Relaxed structures from a DFT study of a Si vacancy near the interface of Si3N4 on Si(001)

They can include metastable forms and reference structures, such as a clean host or a free molecule. Learned potentials proposed many of the starting structures, and made any amorphous part.

A periodic cell (H18N72Si162, charge -1, net moment 1 μB), relaxed in r2SCAN:
252
Lattice="11.5491 0 0 0 11.5491 0 0.5542 0.4135 28.1478" pbc="T T T"
H 7.171 2.585 0.03
N 6.842 3.557 0.079
N 11.393 5.04 0.091
Si 6.553 8.961 0.06
N 6.545 10.65 0.137
H 0.112 5.997 0.287
N 4.016 3.952 0.475
N 4.142 0.226 0.578
Si 9.701 0.469 0.811
Si 9.919 4.574 0.996
Si 9.708 8.48 0.985
Si 2.459 3.482 1.162
Si 5.606 3.828 1.257
Si 2.532 11.535 1.252
Si 2.792 7.754 1.352
Si 5.627 11.427 1.43
Si 5.188 7.86 1.563
Si 9.948 2.384 2.235
Si 2.106 5.7 2.382
Si 9.757 6.412 2.398
Si 9.614 10.22 2.498
Si 5.95 1.933 2.611
Si 5.834 5.85 2.565
Si 2.138 9.665 2.604
Si 2.243 1.825 2.718
Si 5.686 9.694 2.959
Si 8.005 2.185 3.737
Si 0.172 6.106 3.744
Si 0.181 2.175 3.809
Si 7.847 6.074 3.788
Si 0.075 9.919 3.802
Si 3.908 5.859 3.968
Si 7.803 9.865 3.969
Si 4.099 1.95 4.099
Si 3.807 9.771 4.257
Si 0.172 4.144 5.125
Si 7.919 4.1 5.131
Si 0.147 0.26 5.229
Si 7.856 0.29 5.237
Si 0.138 7.98 5.207
Si 4.033 3.972 5.315
Si 7.803 7.905 5.265
Si 3.817 7.805 5.469
Si 3.942 0.138 5.556
Si 9.821 4.078 6.532
Si 9.776 0.199 6.608
Si 2.06 4.124 6.569
Si 6.01 4.053 6.573
Si 5.875 7.864 6.628
Si 9.765 7.867 6.578
Si 5.977 0.196 6.705
Si 1.952 0.236 6.784
Si 1.863 8.054 6.852
Si 9.832 2.163 7.924
Si 9.716 9.787 7.918
Si 2.051 2.246 7.969
Si 5.981 2.163 7.988
Si 5.953 5.947 7.977
Si 2.018 6.003 7.994
Si 9.823 5.955 7.965
Si 5.884 9.77 8.003
Si 1.706 10.028 8.405
Si 7.926 2.145 9.312
Si 11.726 2.121 9.343
Si 4.016 2.175 9.299
Si 7.886 5.948 9.316
Si 3.994 5.984 9.299
Si 7.839 9.726 9.338
Si 11.707 5.933 9.399
Si 3.913 9.81 9.352
Si 0.414 11.509 10.267
Si 4.096 0.208 10.619
Si 7.96 0.163 10.582
Si 0.218 7.927 10.617
Si 11.732 4.029 10.733
Si 4.009 4.085 10.684
Si 7.898 4.056 10.713
Si 4.003 7.861 10.725
Si 7.901 7.809 10.75
Si 9.997 11.521 11.75
Si 6.032 0.216 11.927
Si 2.138 11.717 11.895
Si 5.933 4.076 12.04
Si 9.888 7.731 12.04
Si 9.825 4.019 12.081
Si 2.121 4.065 12.095
Si 2.074 7.787 12.09
Si 5.934 7.816 12.093
Si 9.904 1.935 13.136
Si 2.169 2.065 13.313
Si 5.935 2.113 13.309
Si 9.852 9.705 13.28
Si 2.102 9.822 13.288
Si 6.009 9.854 13.272
Si 2.162 5.917 13.597
Si 5.902 5.9 13.558
Si 9.823 5.885 13.563
Si 7.944 1.955 14.459
Si 11.758 1.988 14.561
Si 7.919 9.714 14.635
Si 4.066 9.998 14.552
Si 11.739 9.756 14.679
Si 4.054 2.156 14.764
Si 7.843 5.808 14.903
Si 11.779 5.897 14.969
Si 4.042 5.896 15.108
Si 7.883 11.686 15.897
Si 7.914 3.685 16.03
Si 4.139 8.197 15.959
Si 11.668 11.695 15.998
Si 4.035 0.253 16.114
Si 11.737 3.76 16.072
Si 7.803 7.839 16.119
Si 11.858 7.958 16.225
Si 4.023 3.771 16.551
H 9.627 9.767 17.14
Si 9.71 0.651 17.267
Si 9.825 3.123 17.269
Si 9.761 8.277 17.298
Si 5.933 8.503 17.443
Si 2.375 8.661 17.383
Si 6.058 11.672 17.368
Si 2.009 11.766 17.389
Si 6.206 3.175 17.614
Si 1.829 3.285 17.715
N 6.104 10.105 18.162
N 2.125 10.228 18.256
N 6.314 1.513 18.449
N 1.641 1.619 18.476
N 2.793 7.422 18.547
N 5.683 7.36 18.737
H 6.4 6.641 18.787
N 9.829 3.973 18.863
N 6.678 4.306 18.918
N 1.36 4.503 18.931
H 11.606 7.168 18.896
H 6.841 10.068 18.877
N 4.042 5.089 19.428
Si 4.203 6.823 19.4
N 11.145 9.871 19.446
Si 9.943 11.138 19.39
Si 1.377 7.32 19.535
Si 9.834 8.694 19.607
Si 8.251 4.046 19.657
Si 11.353 4.231 19.749
Si 1.26 10.132 19.786
Si 0.795 1.35 20.041
N 8.76 10.061 20.115
N 10.681 0.852 20.225
Si 6.436 1.665 20.205
Si 5.395 4.282 20.162
Si 2.493 4.878 20.251
H 10.06 1.637 20.385
N 7.841 2.605 20.61
N 1.652 8.718 20.55
N 5.122 2.688 20.682
N 0.518 2.908 20.654
N 1.765 6.316 20.812
N 1.605 11.52 20.805
H 4.01 10.23 20.879
N 9.309 7.749 20.988
H 6.146 8.668 21.026
N 8.411 5.035 21.072
N 4.175 7.159 21.184
N 10.968 5.054 21.262
N 6.007 0.552 21.506
Si 2.595 7.708 21.531
N 5.802 5.081 21.648
H 6.538 5.774 21.589
Si 8.364 9.209 21.595
Si 9.61 6.137 21.678
N 6.636 9.212 21.736
N 3.109 4.359 21.805
N 4.001 10.386 21.889
Si 11.259 3.473 22.037
Si 8.309 3.58 21.986
Si 4.898 1.79 22.146
Si 4.307 5.685 22.201
Si 2.663 11.465 22.227
Si 5.714 10.565 22.293
N 3.183 1.567 22.357
N 9.793 2.769 22.382
H 11.596 8.757 22.485
Si 2.514 3.098 22.83
H 11.028 11.565 22.805
N 11.312 7.966 23.054
N 2.419 8.074 23.117
N 0.829 3.034 23.216
N 8.973 9.535 23.232
N 9.296 6.405 23.419
N 7.997 3.804 23.701
N 5.446 2.03 23.812
Si 9.821 8.078 23.834
N 2.104 10.837 23.808
N 10.896 11.52 23.816
N 8.226 0.939 23.86
Si 9.11 2.41 23.903
N 4.232 5.933 23.908
Si 1.111 7.426 23.934
N 6.058 10.816 24.005
N 1.365 5.783 24.083
H 4.445 7.922 24.237
Si 9.232 11.076 24.184
Si 2.673 9.244 24.319
Si 6.59 0.877 24.445
N 3.087 3.522 24.371
H 0.603 5.269 24.516
Si 8.392 5.318 24.483
Si 2.832 5.196 24.738
N 4.306 8.818 24.696
Si 11.984 2.747 24.84
Si 0.806 11.541 24.777
N 7.046 6.298 24.89
Si 5.499 5.635 25.022
N 10.278 2.51 25.075
Si 4.47 2.791 25.069
N 1.405 8.432 25.329
Si 5.56 9.768 25.293
N 1.294 1.49 25.536
N 10.095 8.396 25.56
N 5.239 4.134 25.797
N 11.939 4.09 25.9
N 8.809 10.837 25.862
N 9.096 4.87 26.026
N 6.573 1.005 26.19
N 11.896 10.715 26.151
N 3.923 1.731 26.317
Si 10.301 3.718 26.26
N 6.979 8.841 26.287
Si 11.664 9.038 26.269
Si 6.766 7.077 26.449
Si 8.816 9.226 26.364
N 2.811 5.337 26.478
N 4.743 10.579 26.522
N 5.191 6.516 26.568
Si 2.303 1.724 26.947
Si 5.031 0.632 27.008
H 4.04 10.033 27.002
Si 7.997 11.943 27.041
Si 4.436 5.062 27.074
Si 1.41 4.584 27.158
H 10.273 3.26 27.646
Si 8.574 5.088 27.702
N 7.786 6.591 27.697
Si 11.99 11.085 27.832
N 9.03 1.339 27.902
N 2.05 3.192 27.941
N 11.593 9.255 28.035
N 2.029 11.894 28.002
H 8.374 7.322 28.087
H 2.962 8.35 28.068
N 8.834 9.01 28.074

A periodic cell (H18N72Si162), relaxed in r2SCAN:
252
Lattice="11.5491 0 0 0 11.5491 0 0.5542 0.4135 28.1478" pbc="T T T"
H 7.195 2.565 0.023
N 6.864 3.535 0.08
N 11.408 5.031 0.104
Si 6.568 8.953 0.054
N 6.56 10.642 0.135
H 0.115 5.995 0.283
N 4.042 3.961 0.488
N 4.161 0.224 0.583
Si 9.719 0.461 0.808
Si 9.929 4.563 0.996
Si 9.723 8.475 0.982
Si 2.483 3.475 1.165
Si 2.551 11.527 1.249
Si 5.638 3.818 1.259
Si 2.816 7.741 1.35
Si 5.65 11.42 1.426
Si 5.212 7.85 1.567
Si 9.966 2.368 2.236
Si 2.127 5.688 2.376
Si 9.778 6.403 2.393
Si 9.638 10.211 2.501
Si 5.966 1.916 2.62
Si 5.899 5.846 2.562
Si 2.161 9.651 2.599
Si 2.26 1.812 2.72
Si 5.719 9.69 2.958
Si 8.025 2.19 3.739
Si 0.183 6.087 3.737
Si 0.2 2.148 3.817
Si 7.905 6.12 3.831
Si 0.099 9.9 3.8
Si 3.964 5.781 3.923
Si 7.832 9.875 3.98
Si 4.108 1.891 4.113
Si 3.835 9.732 4.246
Si 0.179 4.124 5.117
Si 7.925 4.119 5.12
Si 0.149 0.227 5.249
Si 7.86 0.301 5.239
Si 0.181 7.961 5.201
Si 4.047 3.914 5.31
Si 7.944 7.97 5.345
Si 3.973 7.712 5.361
Si 3.929 11.618 5.589
Si 9.818 4.162 6.51
Si 9.769 0.274 6.624
Si 2.063 3.977 6.556
Si 6.02 4.04 6.566
Si 5.968 7.853 6.622
Si 5.982 0.191 6.703
Si 2.031 7.824 6.671
Si 9.919 8.061 6.74
Si 1.919 11.622 6.845
Si 9.769 2.263 7.894
Si 2.087 5.864 7.947
Si 2 2.112 7.999
Si 5.95 2.157 7.986
Si 5.991 5.936 7.968
Si 9.845 6.037 7.956
Si 6 9.763 7.985
Si 1.971 9.592 8.219
Si 9.96 10.078 8.207
Si 3.978 2.134 9.294
Si 11.622 2.148 9.326
Si 7.881 2.184 9.318
Si 0.208 5.919 9.323
Si 4.032 5.936 9.288
Si 7.912 5.981 9.316
Si 4.043 9.727 9.336
Si 7.908 9.802 9.374
Si 11.458 11.545 10.28
Si 7.803 0.23 10.627
Si 0.398 7.882 10.578
Si 3.951 11.703 10.581
Si 3.997 4.047 10.678
Si 7.875 4.095 10.713
Si 11.713 4.052 10.741
Si 4.09 7.809 10.722
Si 7.94 7.856 10.732
Si 1.912 11.621 11.748
Si 5.868 0.231 11.934
Si 9.757 11.667 11.904
Si 5.911 4.086 12.041
Si 9.947 7.852 11.973
Si 2.104 4.036 12.082
Si 9.798 4.087 12.077
Si 2.18 7.774 12.113
Si 5.99 7.821 12.107
Si 2.072 1.995 13.233
Si 9.808 2.056 13.226
Si 5.859 2.128 13.312
Si 2.05 9.828 13.266
Si 9.806 9.763 13.306
Si 5.971 9.868 13.27
Si 9.858 5.969 13.522
Si 2.162 5.881 13.597
Si 5.906 5.909 13.559
Si 7.851 2.005 14.5
Si 4.02 10.019 14.536
Si 11.716 2.004 14.564
Si 7.875 9.73 14.647
Si 3.964 2.149 14.728
Si 11.706 9.769 14.684
Si 7.856 5.857 14.879
Si 11.777 5.917 14.966
Si 4.04 5.908 15.107
Si 4.101 8.216 15.946
Si 7.863 11.709 15.902
Si 7.894 3.739 16.044
Si 11.645 11.712 16.001
Si 4.008 0.267 16.105
Si 11.727 3.776 16.07
Si 7.775 7.864 16.125
Si 11.836 7.973 16.227
Si 3.984 3.772 16.53
H 9.618 9.784 17.129
Si 9.691 0.667 17.273
Si 9.809 3.14 17.267
Si 9.739 8.295 17.3
Si 5.899 8.523 17.434
Si 2.352 8.672 17.386
Si 6.035 11.693 17.363
Si 1.991 11.779 17.388
Si 6.185 3.206 17.615
Si 1.812 3.301 17.718
N 6.07 10.124 18.155
N 2.108 10.24 18.252
N 6.293 1.54 18.437
N 1.629 1.633 18.471
N 2.768 7.428 18.541
N 5.651 7.37 18.714
H 6.375 6.657 18.768
N 9.817 3.987 18.858
N 6.659 4.323 18.924
N 1.345 4.518 18.93
H 11.585 7.178 18.903
H 6.797 10.083 18.88
N 4.026 5.093 19.425
Si 4.181 6.828 19.395
N 11.134 9.882 19.441
Si 9.931 11.148 19.396
Si 1.358 7.328 19.54
Si 9.824 8.706 19.611
Si 8.237 4.06 19.657
Si 11.341 4.24 19.75
Si 1.249 10.143 19.789
Si 0.79 1.361 20.042
N 8.751 10.071 20.12
N 10.676 0.865 20.218
Si 6.427 1.678 20.202
Si 5.38 4.293 20.171
Si 2.48 4.886 20.257
H 10.055 1.647 20.394
N 1.64 8.728 20.55
N 7.835 2.613 20.602
N 5.115 2.697 20.685
N 0.516 2.919 20.653
N 1.754 6.325 20.814
N 1.6 11.531 20.803
H 4.012 10.243 20.875
N 9.304 7.755 20.986
H 6.136 8.66 21.044
N 8.404 5.041 21.074
N 4.166 7.167 21.176
N 10.961 5.06 21.263
N 6.006 0.559 21.5
Si 2.589 7.719 21.529
H 6.532 5.783 21.589
Si 8.359 9.213 21.6
N 5.793 5.094 21.651
Si 9.604 6.143 21.679
N 6.632 9.215 21.74
N 3.103 4.37 21.808
N 3.999 10.393 21.885
Si 11.26 3.48 22.04
Si 8.31 3.582 21.984
Si 4.898 1.794 22.149
Si 4.3 5.698 22.206
Si 2.663 11.472 22.227
Si 5.712 10.571 22.292
N 3.183 1.573 22.359
N 9.794 2.768 22.375
H 11.601 8.761 22.49
Si 2.517 3.105 22.834
H 11.036 11.562 22.807
N 11.316 7.967 23.052
N 2.422 8.076 23.116
N 0.831 3.04 23.217
N 8.976 9.536 23.233
N 9.298 6.409 23.419
N 8.002 3.805 23.7
N 5.451 2.032 23.814
Si 9.826 8.079 23.833
N 2.108 10.84 23.807
N 10.902 11.52 23.817
N 8.232 0.94 23.86
Si 9.115 2.411 23.9
N 4.233 5.94 23.913
Si 1.115 7.428 23.935
N 6.061 10.821 24.004
N 1.369 5.785 24.093
H 4.449 7.924 24.241
Si 9.238 11.077 24.183
Si 2.678 9.247 24.317
Si 6.597 0.88 24.445
N 3.092 3.525 24.375
H 0.606 5.272 24.525
Si 8.397 5.319 24.481
Si 2.837 5.2 24.747
N 4.311 8.822 24.695
Si 11.994 2.746 24.842
Si 0.812 11.541 24.778
N 7.052 6.298 24.892
Si 5.503 5.638 25.023
N 10.286 2.513 25.071
Si 4.477 2.793 25.071
N 1.414 8.433 25.329
Si 5.566 9.77 25.291
N 1.303 1.489 25.539
N 10.106 8.395 25.56
N 5.247 4.136 25.801
N 11.951 4.085 25.91
N 8.819 10.835 25.862
N 9.106 4.871 26.023
N 6.585 1.005 26.192
N 11.903 10.715 26.152
N 3.934 1.731 26.32
Si 10.309 3.717 26.257
N 6.991 8.839 26.292
Si 11.674 9.037 26.267
Si 8.829 9.223 26.363
N 2.822 5.335 26.489
Si 6.777 7.074 26.45
N 4.756 10.578 26.527
N 5.199 6.52 26.573
Si 2.316 1.721 26.948
Si 5.045 0.633 27.008
H 4.044 10.037 26.998
Si 8.009 11.938 27.038
Si 4.45 5.065 27.08
Si 1.422 4.578 27.167
H 10.268 3.252 27.641
Si 8.586 5.079 27.698
N 7.794 6.581 27.7
Si 12.005 11.079 27.831
N 9.041 1.328 27.909
N 2.069 3.188 27.951
N 11.609 9.252 28.036
N 2.044 11.888 28.004
H 8.386 7.311 28.087
H 2.986 8.333 28.067
N 8.85 9.002 28.075

A periodic cell (H18N72Si162), relaxed in r2SCAN:
252
Lattice="11.5491 0 0 0 11.5491 0 0.5542 0.4135 28.1478" pbc="T T T"
H 7.192 2.578 0.028
N 6.858 3.548 0.08
N 11.408 5.03 0.105
Si 6.561 8.955 0.053
N 6.555 10.644 0.138
H 0.115 5.994 0.283
N 4.034 3.934 0.483
N 4.152 0.222 0.582
Si 9.71 0.462 0.81
Si 9.928 4.568 0.998
Si 9.717 8.476 0.981
Si 2.472 3.467 1.163
Si 2.542 11.526 1.248
Si 5.627 3.814 1.259
Si 2.806 7.742 1.351
Si 5.638 11.417 1.428
Si 5.202 7.851 1.562
Si 9.96 2.371 2.238
Si 2.118 5.689 2.379
Si 9.767 6.407 2.399
Si 9.625 10.213 2.5
Si 5.984 1.911 2.616
Si 5.847 5.843 2.566
Si 2.149 9.653 2.599
Si 2.252 1.809 2.721
Si 5.702 9.685 2.96
Si 0.182 6.093 3.741
Si 8.039 2.141 3.761
Si 0.189 2.156 3.814
Si 7.863 6.051 3.79
Si 0.087 9.903 3.799
Si 3.919 5.854 3.964
Si 7.82 9.845 3.974
Si 4.122 1.954 4.083
Si 3.82 9.768 4.247
Si 0.174 4.13 5.119
Si 7.92 4.071 5.125
Si 0.161 0.235 5.236
Si 0.143 7.967 5.204
Si 7.918 0.234 5.29
Si 4.039 3.968 5.31
Si 7.807 7.886 5.266
Si 3.99 0.141 5.53
Si 3.827 7.803 5.459
Si 9.819 4.016 6.516
Si 6.013 4.044 6.567
Si 2.062 4.136 6.557
Si 9.772 7.819 6.578
Si 5.88 7.857 6.623
Si 6.009 0.194 6.705
Si 2.002 0.287 6.735
Si 9.854 11.641 6.703
Si 1.872 8.071 6.838
Si 9.842 2.114 7.931
Si 9.781 5.892 7.932
Si 5.992 2.162 7.986
Si 2.068 2.268 7.965
Si 5.939 5.939 7.969
Si 2.015 6.021 7.978
Si 5.914 9.767 7.984
Si 9.816 9.625 8.067
Si 1.803 10.095 8.325
Si 0.192 2.124 9.335
Si 7.931 2.129 9.313
Si 4.027 2.186 9.296
Si 7.862 5.929 9.315
Si 11.67 5.899 9.335
Si 3.98 5.989 9.291
Si 3.958 9.838 9.334
Si 7.843 9.7 9.35
Si 0.45 11.522 10.286
Si 4.109 0.226 10.618
Si 11.566 7.841 10.613
Si 7.965 11.698 10.582
Si 7.884 4.042 10.711
Si 11.723 4.027 10.743
Si 4.004 4.096 10.679
Si 3.961 7.884 10.691
Si 7.811 7.789 10.753
Si 10.002 11.53 11.746
Si 2.158 0.21 11.907
Si 6.039 0.221 11.93
Si 5.921 4.079 12.039
Si 2.005 7.884 12.015
Si 9.807 4.019 12.078
Si 2.114 4.09 12.086
Si 9.755 7.729 12.087
Si 5.863 7.821 12.103
Si 9.901 1.938 13.139
Si 2.167 2.102 13.323
Si 5.929 2.119 13.309
Si 9.83 9.728 13.288
Si 2.074 9.865 13.288
Si 5.988 9.862 13.271
Si 2.099 5.969 13.544
Si 5.868 5.904 13.554
Si 9.791 5.867 13.581
Si 7.936 1.967 14.46
Si 4.046 10.011 14.549
Si 11.754 1.999 14.563
Si 7.895 9.729 14.64
Si 11.717 9.766 14.684
Si 4.051 2.174 14.767
Si 7.804 5.819 14.91
Si 11.754 5.915 14.967
Si 3.999 5.932 15.079
Si 7.87 11.702 15.9
Si 7.904 3.695 16.031
Si 4.124 8.214 15.956
Si 11.653 11.708 16
Si 4.018 0.266 16.11
Si 11.729 3.772 16.069
Si 7.793 7.853 16.12
Si 11.846 7.97 16.228
Si 4.002 3.793 16.542
H 9.615 9.777 17.132
Si 9.698 0.662 17.272
Si 9.818 3.137 17.27
Si 9.751 8.289 17.302
Si 5.92 8.516 17.441
Si 2.366 8.67 17.387
Si 6.042 11.687 17.366
Si 1.997 11.775 17.389
Si 6.196 3.192 17.616
Si 1.82 3.296 17.717
N 6.091 10.118 18.156
N 2.116 10.236 18.252
N 6.295 1.531 18.442
N 1.633 1.629 18.471
N 2.783 7.427 18.542
N 5.67 7.368 18.725
H 6.397 6.66 18.793
N 9.825 3.983 18.861
N 6.673 4.316 18.918
N 1.354 4.512 18.93
H 11.599 7.174 18.896
H 6.819 10.082 18.88
N 4.036 5.092 19.425
Si 4.194 6.827 19.399
N 11.141 9.878 19.441
Si 9.938 11.144 19.395
Si 1.369 7.325 19.537
Si 9.83 8.702 19.612
Si 8.246 4.054 19.658
Si 11.349 4.238 19.752
Si 1.255 10.139 19.788
Si 0.793 1.358 20.043
N 8.757 10.068 20.118
N 10.679 0.861 20.22
Si 6.431 1.673 20.206
Si 5.39 4.29 20.167
Si 2.489 4.883 20.255
H 10.058 1.644 20.394
N 1.648 8.724 20.549
N 7.839 2.609 20.605
N 5.12 2.695 20.685
N 0.519 2.916 20.654
N 1.762 6.321 20.812
N 1.604 11.527 20.803
H 4.013 10.238 20.877
N 9.307 7.753 20.987
H 6.141 8.663 21.037
N 8.409 5.038 21.074
N 4.172 7.164 21.18
N 10.966 5.058 21.263
N 6.006 0.556 21.502
Si 2.593 7.715 21.53
N 5.8 5.09 21.649
H 6.536 5.783 21.59
Si 8.362 9.211 21.6
Si 9.608 6.141 21.68
N 6.635 9.214 21.738
N 3.108 4.366 21.807
N 4.001 10.39 21.888
Si 11.261 3.478 22.04
Si 8.31 3.581 21.986
Si 4.899 1.792 22.148
Si 4.306 5.692 22.206
Si 2.664 11.469 22.228
Si 5.714 10.568 22.293
N 3.183 1.571 22.358
N 9.795 2.769 22.379
H 11.601 8.76 22.492
Si 2.516 3.102 22.833
H 11.032 11.563 22.806
N 11.316 7.965 23.053
N 2.422 8.074 23.116
N 0.831 3.037 23.217
N 8.976 9.535 23.233
N 9.298 6.407 23.419
N 8.001 3.805 23.702
N 5.449 2.029 23.813
Si 9.825 8.078 23.834
N 2.107 10.837 23.808
N 10.9 11.52 23.817
N 8.23 0.94 23.861
Si 9.114 2.41 23.902
N 4.236 5.935 23.913
Si 1.115 7.425 23.935
N 6.061 10.818 24.005
N 1.37 5.783 24.091
H 4.448 7.921 24.239
Si 9.236 11.076 24.184
Si 2.677 9.245 24.318
Si 6.595 0.878 24.446
N 3.091 3.523 24.374
H 0.608 5.269 24.525
Si 8.396 5.319 24.483
Si 2.837 5.197 24.745
N 4.31 8.818 24.697
Si 11.99 2.746 24.842
Si 0.809 11.539 24.778
N 7.051 6.298 24.895
Si 5.504 5.633 25.026
N 10.283 2.512 25.074
Si 4.474 2.789 25.07
N 1.412 8.431 25.329
Si 5.564 9.768 25.292
N 1.299 1.488 25.538
N 10.102 8.394 25.56
N 5.247 4.13 25.799
N 11.947 4.087 25.907
N 8.815 10.836 25.863
N 9.105 4.873 26.026
N 6.58 1.004 26.192
N 11.899 10.713 26.152
N 3.929 1.729 26.319
Si 10.307 3.719 26.259
N 6.986 8.838 26.292
Si 11.671 9.035 26.267
Si 8.825 9.224 26.363
N 2.821 5.33 26.488
Si 6.773 7.073 26.453
N 4.752 10.576 26.526
N 5.199 6.51 26.578
Si 2.31 1.719 26.946
Si 5.039 0.631 27.007
H 4.041 10.033 26.998
Si 8.004 11.94 27.04
Si 4.448 5.052 27.08
Si 1.419 4.577 27.164
H 10.272 3.26 27.646
Si 8.584 5.087 27.7
N 7.791 6.587 27.704
Si 11.999 11.078 27.831
N 9.035 1.334 27.908
N 2.059 3.184 27.947
N 11.604 9.25 28.036
N 2.037 11.888 28.003
H 8.385 7.318 28.086
H 2.975 8.339 28.068
N 8.844 9.006 28.074
